{"compound": "amorphous InZnO_x (In/Zn = 1/1)", "system": "H atom (of a hydroxyl; nearest O at 0.977 and 2.25 Å; its O has Zn at 2.05 Å (which has 4 O), In at 2.11 Å (4 O)) at an O vacancy holding two H (charge +2; as one H on metal and a hydroxyl; the missing O was bonded to 4 In; nearest metals In at 1.9 Å, In at 2.2 Å, In at 2.3 Å, In at 2.3 Å and Zn at 3.5 Å)", "method": "HSE06 on r²SCAN geometries", "remark": "such values missed their lab check, which had only other elements; a learned potential made the glass", "nuclear quadrupole coupling constant C_Q of ²H [MHz]": 0.265, "η_Q": 0.04}
{"compound": "beta-Si3N4", "system": "H interstitial defect, charge 0, spin 1/2, about C3h symmetry, nucleus: H with 3 N at 2.43 to 2.44 Å and 3 Si at 2.68 to 2.69 Å, part of the defect and with the most spin", "method": "HSE", "remark": "this charge is never the stable one", "smallest-magnitude principal value of the ¹H hyperfine tensor [MHz]": 1374, "¹H A-tensor principal component of second-largest magnitude [MHz]": 1374, "¹H principal hyperfine coupling constant (largest in magnitude) [MHz]": 1378}
{"compound": "the gas-phase dissociation RuH4⁺ (rearranged) → RuH3⁺ (rearranged) + H", "method": "ωB97M-V//ωB97X-D3(BJ)", "remark": "not checked against measurements", "dissociation energy D_0 [eV]": 2.76}
{"compound": "polar orthorhombic ZrO2 whose cation sites are 3.12% Ga and 3.12% Sc, with 1.56% of the O sites vacant to compensate", "system": "σ = 0, Zr30GaScO63 SQS (one configuration), monodomain, direction 1 = longest axis, direction 3 = +P defined from the fluorite structure", "method": "r²SCAN+rVV10", "remark": "not checked against measurements", "piezoelectric coefficient d33 [pm/V]": -2.0, "piezoelectric coefficient d31 [pm/V]": -2.1, "piezoelectric coefficient d32 [pm/V]": -3.3, "piezoelectric coefficient d15 [pm/V]": -2.8, "piezoelectric coefficient d24 [pm/V]": 10.3, "d33,f (clamped film, along c) [pm/V]": -3.69}
{"compound": "polar orthorhombic (Pca21) HfO2 with Ce on 6.25% of the cation sites, with the dopants filling adjacent cation planes in turn, normal to the polar phase's c axis", "system": "stress-free, Hf30Ce2O64 cell", "method": "DFT-LDA", "remark": "not checked against measurements", "average high-frequency dielectric constant ε_∞": 5.34}
{"compound": "otherwise H-covered Si(001)-2×1", "system": "reaction GeCl4(g) → GeCl3* + Cl* (dissociative adsorption) at neighbouring atoms of two dimers in one row (bare Ge and bare Ge), 2.36 nm² cell", "method": "transition-state theory on r²SCAN+rVV10", "remark": "this method missed its lab check on barriers; a lower path may exist", "log10 of the rate in s⁻¹ per unoccupied site for gas-phase reactant at 1 Torr crossing the barrier at 400 °C": 2.6, "log10 of the rate in s⁻¹ per unoccupied site for gas-phase reactant at 1 Torr crossing the barrier at 600 °C": 2.5, "log10 of the rate in s⁻¹ per unoccupied site for gas-phase reactant at 1 Torr crossing the barrier at 800 °C": 2.5, "log10 of the rate in s⁻¹ per unoccupied site for gas-phase reactant at 1 Torr crossing the barrier at 1000 °C": 2.5, "log10 of the surface reaction rate constant in s⁻¹, starting from the adsorbed state, at 400 °C": 11.1, "log10 of the surface reaction rate constant in s⁻¹, starting from the adsorbed state, at 600 °C": 11.4}
{"compound": "amorphous InGaZnO4", "system": "O atom (bonded to 1 In, 2 Ga and 1 Zn; 2.70 Å from the defect) at an O vacancy (charge 0; the missing O was bonded to 2 Ga and 1 Zn; nearest metals Ga at 1.3 Å, Zn at 1.9 Å, Ga at 2.5 Å, Ga at 3.1 Å and Zn at 3.4 Å)", "method": "r²SCAN", "remark": "not checked against measurements; a learned potential made the glass; with the core hole its sign may differ", "initial-state O 1s core-level binding energy shift relative to the O average in the defect-free film [eV]": 0.38, "initial-state O 1s core-level binding energy shift relative to the same atom in the defect-free structure [eV]": 0.05}
{"compound": "hexagonal niobium nitride NbN", "space_group": "P-6m2, No. 187", "system": "Mo interstitial defect", "method": "optB86b-vdW on r²SCAN geometries", "remark": "not checked against measurements", "impurity formation energy of Mo with μ_Mo = E_bulk(Mo) [eV]": 11.69}
{"compound": "(0001) surface of fluorinated α-Al2O3, 15.3 bridging fluorine atoms per nm², with a further 4.4 HF per nm² adsorbed", "system": "surface unit cell of 1.37 nm²", "method": "HSE06//r²SCAN+rVV10", "remark": "a rebuilt layer, which a real surface needn't reach", "vacuum-referenced valence-band maximum (VBM) of the slab [eV]": -9.21, "E_CBM − E_vac of the slab [eV]": -1.34}
{"compound": "SiCl2OCH3 adsorbed on the Si-terminated NbSi2(10-12) surface", "method": "rev-vdW-DF2", "shortest adsorbate-to-substrate O–Si bond distance [Å]": 1.81, "shortest adsorbate-to-substrate Si–Nb bond distance [Å]": 2.61, "shortest bond between an Si atom of the adsorbate and an Si atom of the surface [Å]": 2.68, "d(C–H) in the adsorbate [Å]": 1.10, "d(C–O) in the adsorbate [Å]": 1.46, "d(O–Si) in the adsorbate [Å]": 1.82}
{"compound": "a-In–Ga–Zn–O with cation ratio In:Ga:Zn = 5:1:3", "system": "Zn atom (neighbours O at 1.94, 2.00, 2.02 and 2.21 Å; H at 1.69 Å; nearest metal In at 2.91 Å; 1.69 Å from the defect) at interstitial H (charge 0; as H on metal; nearest metals Zn at 1.7 Å, In at 2.2 Å, Zn at 2.6 Å, Ga at 3.0 Å and Ga at 3.2 Å)", "method": "HSE06 on r²SCAN geometries", "remark": "a learned potential made the glass; the structure isn't a minimum in HSE06; this form is never the stable one in HSE06", "N_s↑ − N_s↓ in the atom's PAW sphere [electrons]": -0.009, "α minus β p-electron population in the atom's PAW sphere [electrons]": 0.010, "l = 2 spin population in the atom's PAW augmentation sphere [electrons]": 0.071}
{"compound": "tetragonal ZrO2 in P42/nmc with Ce on 6.25% of cation sites, dopants filling adjacent cation planes in sequence, normal to c of the polar phase", "system": "σ = 0, Zr30Ce2O64 supercell", "method": "HSE", "remark": "not checked against measurements", "average high-frequency dielectric constant ε_∞": 4.80}
{"compound": "P42/nmc tetragonal Hf0.5Zr0.5O2, Zn on 6.25% of cation sites, compensating O vacancies on 3.12% of O sites", "system": "fully relaxed Hf15Zr15Zn2O62 supercell, one special quasi-random structure", "method": "r²SCAN+rVV10", "cell volume normalized per cation site [Å^3]": 33.11}
{"compound": "orthorhombic nickel silicide NiSi", "space_group": "Pnma, No. 62", "system": "Zn-on-Ni substitution", "method": "r²SCAN", "relaxation volume V_rel calculated with a supercell of 192 lattice sites [Å^3]": 6.0, "shortest defect–Si distance [Å]": 2.38, "off-centre displacement of the Zn defect atom from its site [Å]": 0.07, "Bader charge on the Zn point-defect atom [e]": 0.12}
{"compound": "free-standing HfO2 slab (parent phase: polar orthorhombic Pca21, orientation: (011), cation layers: 8)", "system": "polar axis along c, 5 H2O adsorbed on each surface per 37 Å² cell", "method": "one-shot HSE06 on r²SCAN+rVV10 orbitals and geometries", "remark": "this method missed its lab check; some molecules are loosely bound and turn easily; sensitive to the arrangement of H; the k-mesh can miss a band edge", "bulk-referenced ionization potential of the positively polarized surface [eV]": 5.76, "bulk-referenced IP on the negative side of the polarization [eV]": 8.26}
{"compound": "a-In–Ga–Zn–O with cation ratio In:Ga:Zn = 1:1:4", "system": "O atom (bonded to 2 In and 1 Zn; 2.86 Å from the defect) at an O vacancy (charge 0; the missing O was bonded to 1 In, 1 Ga and 2 Zn; nearest metals Ga at 1.6 Å, Zn at 1.7 Å, In at 2.4 Å, Zn at 2.6 Å and Zn at 3.3 Å)", "method": "r²SCAN", "remark": "not checked against measurements; a learned potential made the glass; with the core hole its sign may differ", "initial-state O 1s core-level binding energy shift relative to the O average in the defect-free film [eV]": -0.52, "initial-state O 1s core-level binding energy shift relative to the same atom in the defect-free structure [eV]": 0.21}
{"compound": "Cu2O(100) surface bearing 5.6 bridging OH groups per nm², representing the native oxide of copper", "system": "reaction O-[C3H9Si]* + HfCl4 → O-HfCl3* + [C3H9Si]Cl at a full inhibitor layer of (dimethylamino)trimethylsilane (bound by SiMe3(NMe2) + H* → SiC3H9* + C2H7N; 2.8 per nm²), less one molecule per cell,, 1.43 nm² surface unit cell", "method": "r²SCAN+rVV10", "reacting Si–Cl bond distance at the saddle point [Å]": 2.28, "reacting Hf–O bond distance at the saddle point [Å]": 1.98, "reacting Si–O bond distance at the saddle point [Å]": 2.00, "reacting Hf–Cl bond distance at the saddle point [Å]": 2.57}
{"compound": "the reaction MoCp(CO)2(NO)* → Mo(CO)2(NO)* + (Cp)* on Mo(110) precovered with 1.7 (Cp) per nm²", "system": "1.75 nm² cell", "method": "RPBE//rev-vdW-DF2", "remark": "the barrier may be too high, as the path starts above the reactants' lowest state; the clean surface's value is doubtful", "ΔE_a,app (covered − clean), with gas-phase reference states [eV]": 0.69}
{"compound": "TaN(001)/a-HfO2/TaN(001) stack with an interstitial O", "system": "1.9 Å from the outermost atomic plane of the electrode at interface 2, 8.0×10¹³ cm⁻²", "method": "HSE", "remark": "one site in one model; includes a wider rearrangement of the stack; only its sign was checked against measurements", "shift in electron barrier height (positive if the EWF increases) [eV]": -0.13}
{"compound": "low quartz (SiO2)", "system": "Sc-on-Si substitution, charge +1, spin 1, about C1 symmetry, nucleus: Si with 4 O at 1.61 to 1.66 Å, 1.66 Å from the atom with the most spin", "method": "HSE", "remark": "a lower, rearranged state exists; the isotropic part lacks core polarization", "Si-29 contact hyperfine constant [MHz]": 19.3, "b(²⁹Si) (A∥ = a + 2b) [MHz]": 0.59}
{"compound": "diamond cubic Si", "space_group": "Fd-3m", "system": "interstitial C, charge 0, C2v symmetry, local vibrational mode: the highest of 2", "method": "r²SCAN", "KE(defect C)/KE(mode)": 0.81, "fraction of the mode's kinetic energy on a Si atom 1.81 Å from the defect's C atom (larger fraction of 2 such atoms)": 0.09, "lower of the kinetic energy distribution (KED) fractions for the 2 silicon atoms 1.81 Å from the defect's carbon": 0.07, "fraction of the mode's kinetic energy on a Si atom 1.73 Å from the defect's C atom": 0.03, "angle of the mode eigenvector to a ⟨110⟩ axis at the defect's carbon atom [degrees]": 18}
{"compound": "alpha-Ga2O3", "space_group": "R-3c", "system": "Na on Ga's site, charge -2, no free-carrier scattering, 1e20 defects/cm³, averaged over directions", "method": "HSE06 (partly with r²SCAN force constants) + T-matrix and Boltzmann transport", "remark": "the same calculation in r2SCAN missed its lab check on dopants that give free carriers; the defect's scattering is probably a little low", "lattice thermal conductivity reduction at 300 K [%]": 6.9, "Δ(1/κ) at 300 K [m K/kW]": 5.0}
{"compound": "gaseous Ru(nacnac)2", "system": "nacnac: N,N'-dimethyl-2,4-pentanediiminato", "method": "PBE0-D3(BJ)", "remark": "a ground state's spin is unsure", "electric dipole moment [D]": 0.10, "energy of the highest-lying occupied molecular orbital [eV]": -4.27, "theoretical HOMO–LUMO gap [eV]": 3.63, "zero point energy [kJ mol⁻¹]": 1021.8, "standard molar entropy at 298 K [J/(mol K)]": 639, "harmonic vibrational frequency of the most intense IR band [cm⁻¹]": 3016}
{"compound": "indium phosphide InP", "system": "Sn-on-In substitution, μ_i = μ_i(pure element) for every species", "method": "r²SCAN+rVV10 with HSE06 band edges", "remark": "not checked against measurements", "energy of defect formation with the Fermi level at the gap centre [eV]": 0.50, "favoured charge state with the Fermi energy at the middle of the band gap [e]": 1}
{"compound": "gas-phase reaction Al(C2H5)2Cl → Al(C2H5)(CH2)Cl + CH3", "method": "rev-vdW-DF2//PBE0-D3(BJ)", "remark": "not checked against measurements", "molar enthalpy of reaction at 298 K [kJ mol⁻¹]": 342.7}
{"compound": "tetragonal HfSiO4", "space_group": "I4_1/amd, No. 141", "system": "B-on-Si substitution, charge 0, spin 1/2, about Cs symmetry, nucleus: Hf with 8 O at 2.12 to 2.31 Å, 4.42 Å from the atom with the most spin", "method": "PBEsol on HSE06 geometries", "∫(ρ↑ − ρ↓) dV over the atom's Voronoi cell [electrons]": -0.001}
{"compound": "rhombohedral InSe", "system": "W interstitial defect", "method": "r²SCAN+rVV10", "d_min(W–Se), q = +3 [Å]": 2.66, "d_min(W–Se), q = 0 [Å]": 2.47}
{"compound": "an O vacancy with added N near the interface of amorphous Al2O3 on amorphous InGaZnO4", "system": "2.0 Å into the amorphous Al2O3 from interface 1", "method": "HSE", "remark": "one site in one model; includes a wider rearrangement of the stack; not checked against measurements", "nitrogen binding energy (positive when bound, relative to the free atom) for a charge-conserving reaction at q = +1 [eV]": 4.08, "nitrogen binding energy (positive when bound, relative to the free atom) for a charge-conserving reaction at q = 0 [eV]": 4.54}
{"compound": "layered La-doped Pca2₁ ZrO2, La on 12.5% of cation sites filling adjacent cation planes ⊥ b in turn, with compensating vacancies on 3.12% of O sites", "system": "free of stress, Zr28La4O62 per cell, easiest unconstrained route found for 180° polarization switching in 32 formula units", "method": "DFT-LDA", "remark": "not checked against measurements", "energy barrier for polarization reversal [meV per formula unit]": 33.9}
{"compound": "cubic Ta", "space_group": "Im-3m, No. 229", "system": "V_Ta at the (112) CTB (coherent twin boundary), after a lateral shift from the ideal structure", "method": "r²SCAN", "ΔV_rel at a site remote from the fault plane [Å^3]": -7.7}
{"compound": "the gas-phase dissociative ionization e⁻ + Hf(OMe)4(NCMe) → Hf(OMe)4⁺ + MeCN + 2 e⁻", "system": "NCMe: acetonitrile", "method": "r²SCAN-D4//ωB97X-D3(BJ)", "remark": "not checked against measurements", "thermochemical threshold at 0 K [eV]": 9.07}
{"compound": "aqueous Ge-O scission with HCl as the etching species (Ge(OH)2F-OGe(OH)3 cluster for GeO2)", "system": "with 3 extra water molecules treated explicitly, 1 mol L⁻¹ preassembled etchant, via an associative pathway", "method": "ωB97M-V/SMD//B3LYP-D4", "remark": "this method missed its lab check; the change with temperature is unreliable", "Δ‡G at 80 °C (greatest increase from the reactants or any preceding local minimum) [kJ mol⁻¹]": 36.6, "decadic logarithm of the Eyring–Polanyi rate per bond in s⁻¹ at 80 °C with the pre-formed etchant complex at 1 mol dm⁻³": 7.5}